Calculated properties

- methylated amorphous SiO2 (a model of SiOCH), with 2.8 Si-CH3 and 1.4 OH per nm², reaction O-[C4H12NSi]* + Ru(EtCp)(dmpd) → O-Ru(EtCp)* + [C4H12NSi]dmpd (Ru(EtCp)(dmpd) = (2,4-dimethylpentadienyl)(ethylcyclopentadienyl)ruthenium) at a full inhibitor layer of bis(dimethylamino)dimethylsilane (bound by SiMe2(NMe2)2 + H* → SiC4H12N* + C2H7N; 0.7 per nm²), 1.45 nm² cell: optB88-vdW//r2SCAN+rVV10 (remark: not checked against measurements; a higher saddle may lie on the way; one patch of a glass that a learned potential made; the slab may have a lower form) apparent barrier (transition state vs. separated reactants) 2.26 eV, Ea from the adsorbed state 3.24 eV
- amorphous HfO2 with 6.7 OH per nm², reaction O-H* + MoCl5 → O-MoCl4* + HCl, 1.19 nm² cell: r2SCAN+rVV10 (remark: this method missed its lab check on barriers; includes a rearrangement of the surface; one patch of a glass that a learned potential made; the saddle may be that of another motion) Ea from the adsorbed state 0.99 eV